First-principles data

| Compound | Case | Functional | Remark | Result |
|---|---|---|---|---|
| added Ru atom in a-Ti$_{38}$B$_{25}$N$_{37}$ | starting positions at the largest voids, after relaxation, mean over sites | RPBE on r²SCAN geometries | the same calculation in r2SCAN missed its lab check; a learned potential made the glass; single hops understate the barrier to diffusion | energy barrier of the most facile single hop 1.53 eV; dissolution energy at the saddle point of the lowest-barrier hop, relative to bulk Ru 2.21 eV |
| added Rh atom in a-Ti$_{37}$Al$_{27}$C$_{36}$ | starting positions at the largest voids, after relaxation, mean over sites | r2SCAN meta-GGA | this method missed its lab check; a learned potential made the glass; other atoms move most in some hops; some hops don't start from their lowest state; single hops understate the barrier to diffusion | energy barrier of the most facile single hop 0.75 eV; dissolution energy at the saddle point of the lowest-barrier hop, relative to bulk Rh -0.70 eV |
| added Zr atom in a-TaN | starting positions at the largest voids, after relaxation, mean over sites | r2SCAN meta-GGA | this method missed its lab check; a learned potential made the glass; single hops understate the barrier to diffusion | energy barrier of the most facile single hop 2.62 eV; dissolution energy at the saddle point of the lowest-barrier hop, relative to bulk Zr 1.50 eV |
| added Al atom in a-Ti$_{42}$Si$_8$N$_{50}$ | starting positions at the largest voids, after relaxation, mean over sites | r2SCAN meta-GGA | this method missed its lab check; a learned potential made the glass; single hops understate the barrier to diffusion | energy barrier of the most facile single hop 1.46 eV; dissolution energy at the saddle point of the lowest-barrier hop, relative to bulk Al 1.11 eV |
| added Rh atom in a-W$_2$C | starting positions at the largest voids, after relaxation, mean over sites | PBEsol on r²SCAN geometries | the same calculation in r2SCAN missed its lab check; a learned potential made the glass; the glass settled further at some sites; other atoms move most in some hops; single hops understate the barrier to diffusion | energy barrier of the most facile single hop 2.26 eV; dissolution energy at the saddle point of the lowest-barrier hop, relative to bulk Rh 2.49 eV |
| added Rh atom in a-Ru$_{50}$Ta$_{50}$ | starting positions at the largest voids, after relaxation, mean over sites | r2SCAN meta-GGA | this method missed its lab check; a learned potential made the glass; other atoms move most in some hops; single hops understate the barrier to diffusion | energy barrier of the most facile single hop 1.01 eV |
| amorphous Ti$_{42}$C$_{17}$N$_{41}$ with one added V atom | starting positions at the largest voids, after relaxation, mean over sites | PBEsol on r²SCAN geometries | the same calculation in r2SCAN missed its lab check; a learned potential made the glass; single hops understate the barrier to diffusion | energy barrier of the most facile single hop 1.24 eV; dissolution energy at the saddle point of the lowest-barrier hop, relative to bulk V 0.13 eV |
| added Mo atom in a-Ru$_{80}$P$_{20}$ | starting positions at the largest voids, after relaxation, mean over sites | PBEsol on r²SCAN geometries | the same calculation in r2SCAN missed its lab check; a learned potential made the glass; single hops understate the barrier to diffusion | energy barrier of the most facile single hop 1.61 eV |
| an extra Ir atom in amorphous WSi2 | relaxed from the largest voids, mean over sites | PBEsol on r²SCAN geometries | the same calculation in r2SCAN missed its lab check; a learned potential made the glass; other atoms move most in some hops; some hops don't start from their lowest state; single hops understate the barrier to diffusion | energy barrier of the most facile single hop 1.31 eV; dissolution energy at the saddle point of the lowest-barrier hop, relative to bulk Ir -0.12 eV |
| added Rh atom in a-Ru$_{72}$B$_{28}$ | starting positions at the largest voids, after relaxation, mean over sites | RPBE on r²SCAN geometries | the same calculation in r2SCAN missed its lab check; a learned potential made the glass; other atoms move most in some hops; single hops understate the barrier to diffusion | energy barrier of the most facile single hop 1.43 eV |
| added Ta atom in a-Ta$_{36}$Si$_{14}$N$_{50}$ | starting positions at the largest voids, after relaxation, mean over sites | r2SCAN meta-GGA | this method missed its lab check; a learned potential made the glass; the glass settled further at some sites; other atoms move most in some hops; single hops understate the barrier to diffusion | energy barrier of the most facile single hop 2.14 eV; dissolution energy at the saddle point of the lowest-barrier hop, relative to bulk Ta 1.77 eV |
| added Ir atom in a-Ru$_{70}$Ta$_{30}$ | starting positions at the largest voids, after relaxation, mean over sites | PBEsol on r²SCAN geometries | the same calculation in r2SCAN missed its lab check; a learned potential made the glass; single hops understate the barrier to diffusion | energy barrier of the most facile single hop 2.00 eV |
| added Ru atom in a-Ni$_{55}$W$_{45}$ | starting positions at the largest voids, after relaxation, mean over sites | RPBE on r²SCAN geometries | the same calculation in r2SCAN missed its lab check; a learned potential made the glass; single hops understate the barrier to diffusion | energy barrier of the most facile single hop 2.24 eV |
| an extra Au atom in amorphous Ru37Ta37N26 | relaxed from the largest voids, mean over sites | RPBE on r²SCAN geometries | the same calculation in r2SCAN missed its lab check; a learned potential made the glass; single hops understate the barrier to diffusion | energy barrier of the most facile single hop 1.36 eV; dissolution energy at the saddle point of the lowest-barrier hop, relative to bulk Au 2.84 eV |
| added Zr atom in a-Ta$_{36}$Si$_{14}$N$_{50}$ | starting positions at the largest voids, after relaxation, mean over sites | r2SCAN meta-GGA | this method missed its lab check; a learned potential made the glass; the glass settled further at some sites; single hops understate the barrier to diffusion | energy barrier of the most facile single hop 1.95 eV; dissolution energy at the saddle point of the lowest-barrier hop, relative to bulk Zr 0.11 eV |
| an extra Ti atom in amorphous Ti42C17N41 | relaxed from the largest voids, mean over sites | PBEsol on r²SCAN geometries | the same calculation in r2SCAN missed its lab check; a learned potential made the glass; single hops understate the barrier to diffusion | energy barrier of the most facile single hop 1.45 eV; dissolution energy at the saddle point of the lowest-barrier hop, relative to bulk Ti -1.07 eV |
| added Mo atom in a-Cu$_{50}$Zr$_{50}$ | starting positions at the largest voids, after relaxation, mean over sites | PBEsol on r²SCAN geometries | the same calculation in r2SCAN missed its lab check; a learned potential made the glass; single hops understate the barrier to diffusion | energy barrier of the most facile single hop 0.99 eV |
| added Al atom in a-Ru$_{50}$Ti$_{50}$ | starting positions at the largest voids, after relaxation, mean over sites | PBEsol on r²SCAN geometries | the same calculation in r2SCAN missed its lab check; a learned potential made the glass; other atoms move most in some hops; some hops don't start from their lowest state; the glass settled further at some sites; single hops understate the barrier to diffusion | energy barrier of the most facile single hop 1.43 eV |
| added Au atom in a-W$_4$N | starting positions at the largest voids, after relaxation, mean over sites | PBEsol on r²SCAN geometries | the same calculation in r2SCAN missed its lab check; a learned potential made the glass; some hops end in hardly any well; single hops understate the barrier to diffusion | energy barrier of the most facile single hop 2.05 eV; dissolution energy at the saddle point of the lowest-barrier hop, relative to bulk Au 3.11 eV |
| added Be atom in a-TaN | starting positions at the largest voids, after relaxation, mean over sites | RPBE on r²SCAN geometries | the same calculation in r2SCAN missed its lab check; a learned potential made the glass; single hops understate the barrier to diffusion | energy barrier of the most facile single hop 1.23 eV; dissolution energy at the saddle point of the lowest-barrier hop, relative to bulk Be 0.98 eV |
| added Ag atom in a-Ta$_{36}$Si$_{14}$N$_{50}$ | starting positions at the largest voids, after relaxation, mean over sites | PBEsol on r²SCAN geometries | the same calculation in r2SCAN missed its lab check; a learned potential made the glass; other atoms move most in some hops; some hops don't start from their lowest state; the glass settled further at some sites; single hops understate the barrier to diffusion | energy barrier of the most facile single hop 1.63 eV; dissolution energy at the saddle point of the lowest-barrier hop, relative to bulk Ag 2.91 eV |
| added Ag atom in a-WN | starting positions at the largest voids, after relaxation, mean over sites | r2SCAN meta-GGA | this method missed its lab check; a learned potential made the glass; the glass settled further at some sites; a lower path may be missing; other atoms move most in some hops; single hops understate the barrier to diffusion | energy barrier of the most facile single hop 1.72 eV; dissolution energy at the saddle point of the lowest-barrier hop, relative to bulk Ag 3.60 eV |
| added Ru atom in a-Ru$_{72}$B$_{28}$ | starting positions at the largest voids, after relaxation, mean over sites | PBEsol on r²SCAN geometries | the same calculation in r2SCAN missed its lab check; a learned potential made the glass; other atoms move most in some hops; a lower path may be missing; single hops understate the barrier to diffusion | energy barrier of the most facile single hop 1.87 eV |
| added Zn atom in a-TiN | starting positions at the largest voids, after relaxation, mean over sites | PBEsol on r²SCAN geometries | the same calculation in r2SCAN missed its lab check; a learned potential made the glass; single hops understate the barrier to diffusion | energy barrier of the most facile single hop 1.45 eV; dissolution energy at the saddle point of the lowest-barrier hop, relative to bulk Zn 2.61 eV |
| an extra W atom in amorphous W39Si23N38 | relaxed from the largest voids, mean over sites | RPBE on r²SCAN geometries | the same calculation in r2SCAN missed its lab check; a learned potential made the glass; the glass settled further at some sites; other atoms move most in some hops; single hops understate the barrier to diffusion | energy barrier of the most facile single hop 1.83 eV; dissolution energy at the saddle point of the lowest-barrier hop, relative to bulk W 2.42 eV |
| added Sn atom in a-Ru$_{37}$Ta$_{37}$N$_{26}$ | starting positions at the largest voids, after relaxation, mean over sites | RPBE on r²SCAN geometries | the same calculation in r2SCAN missed its lab check; a learned potential made the glass; other atoms move most in some hops; single hops understate the barrier to diffusion | energy barrier of the most facile single hop 2.18 eV; dissolution energy at the saddle point of the lowest-barrier hop, relative to bulk Sn 4.04 eV |
| added Al atom in a-Ir$_{45}$Ta$_{55}$ | starting positions at the largest voids, after relaxation, mean over sites | r2SCAN meta-GGA | this method missed its lab check; a learned potential made the glass; single hops understate the barrier to diffusion | energy barrier of the most facile single hop 1.50 eV |
| added Cu atom in a-Ti$_{47}$N$_{33}$O$_{20}$ | starting positions at the largest voids, after relaxation, mean over sites | PBEsol on r²SCAN geometries | the same calculation in r2SCAN missed its lab check; a learned potential made the glass; the glass settled further at some sites; single hops understate the barrier to diffusion | energy barrier of the most facile single hop 0.77 eV; dissolution energy at the saddle point of the lowest-barrier hop, relative to bulk Cu 2.17 eV |
| added Mo atom in a-Zr$_{41}$Si$_{11}$N$_{48}$ | starting positions at the largest voids, after relaxation, mean over sites | PBEsol on r²SCAN geometries | the same calculation in r2SCAN missed its lab check; a learned potential made the glass; the electronic state varies in some hops; the glass settled further at some sites; single hops understate the barrier to diffusion | energy barrier of the most facile single hop 1.47 eV; dissolution energy at the saddle point of the lowest-barrier hop, relative to bulk Mo 2.25 eV |
| added Nb atom in a-Ti$_{42}$C$_{17}$N$_{41}$ | starting positions at the largest voids, after relaxation, mean over sites | r2SCAN meta-GGA | this method missed its lab check; a learned potential made the glass; single hops understate the barrier to diffusion | energy barrier of the most facile single hop 1.54 eV; dissolution energy at the saddle point of the lowest-barrier hop, relative to bulk Nb 0.60 eV |
| added Mo atom in a-Ni$_{50}$Ta$_{50}$ | starting positions at the largest voids, after relaxation, mean over sites | PBEsol on r²SCAN geometries | the same calculation in r2SCAN missed its lab check; a learned potential made the glass; single hops understate the barrier to diffusion | energy barrier of the most facile single hop 1.42 eV |
| an extra Au atom in amorphous Ni50Zr50 | relaxed from the largest voids, mean over sites | PBEsol on r²SCAN geometries | the same calculation in r2SCAN missed its lab check; a learned potential made the glass; other atoms move most in some hops; single hops understate the barrier to diffusion | energy barrier of the most facile single hop 1.18 eV |